A15 Ta3Ge (100) in Pm-3n, No. 223
functional: r2SCAN meta-GGA
surface formation energy: 2.39 J/m2

Cs3Al3OSe4S (010) in P-1, No. 2
functional: r2SCAN meta-GGA
surface formation energy: 0.14 J/m2

RaTe (100) in Fm-3m, No. 225
functional: r²SCAN+rVV10
surface formation energy: 0.36 J/m2

K5MnZrNbO5F6 in P-421m, (001) surface
functional: r²SCAN+rVV10
surface formation energy: 0.30 J/m2

Sr3In4Ga2As6 (010) in C2/c, No. 15
functional: r2SCAN meta-GGA
surface formation energy: 0.65 J/m2

In2Sn (0001) in P-3m1, No. 164
functional: r²SCAN+rVV10
surface formation energy: 0.49 J/m2

YZrRu in Pnma, (010) surface
functional: DFT (PBEsol)
surface formation energy: 1.60 J/m2

K4AuO (041) in Cmcm, No. 63
functional: r²SCAN+rVV10
surface formation energy: 0.24 J/m2

Li5Au5Sb in P3m1, (0001) surface
functional: r²SCAN+rVV10
surface formation energy: 0.71 J/m2

Tl2Mg2O5 (11-21) in P63/mmc, No. 194
functional: r2SCAN meta-GGA
remark: perhaps lowered by a distortion
surface formation energy: 0.75 J/m2

CaMnB4 (121) in Pbam, No. 55
functional: r2SCAN meta-GGA
surface formation energy: 2.20 J/m2

Tb2InGe2 in P4/mbm, (110) surface
functional: r2SCAN meta-GGA
surface formation energy: 0.97 J/m2

CuBe2GaTe4 (100) in I-4, No. 82
functional: r2SCAN meta-GGA
surface formation energy: 0.72 J/m2

TiSnCl6 (11-26) in R3, No. 146
functional: r²SCAN+rVV10
remark: perhaps lowered by a distortion
surface formation energy: 0.39 J/m2

GdTaON2 (001) in Pna21, No. 33
functional: r2SCAN meta-GGA
surface formation energy: 1.60 J/m2

Mn2FeGa in Imm2, (001) surface
functional: r2SCAN meta-GGA
surface formation energy: 1.79 J/m2

Ag2PdO3 (110) in Cm, No. 8
functional: r2SCAN meta-GGA
remark: may be polar
surface formation energy: 0.92 J/m2

AgCuHgGeTe4 in I-4, (110) surface
functional: r²SCAN+rVV10
surface formation energy: 0.48 J/m2

TlSbP2S6 (100) in P21, No. 4
functional: r2SCAN meta-GGA
surface formation energy: 0.13 J/m2

CuBe2BS4 (101) in I-4, No. 82
functional: r2SCAN meta-GGA
surface formation energy: 0.82 J/m2

Zn2In (11-23) in P63/mmc, No. 194
functional: r2SCAN meta-GGA
surface formation energy: 0.55 J/m2

LiDy2NbO6 in R3, (20-25) surface
functional: r2SCAN meta-GGA
surface formation energy: 1.10 J/m2

La2Bi2Ti3O12 (151) in Aea2, No. 41
functional: r2SCAN meta-GGA
surface formation energy: 1.07 J/m2

ErHg3 (10-10) in P63/mmc, No. 194
functional: r2SCAN meta-GGA
surface formation energy: 0.62 J/m2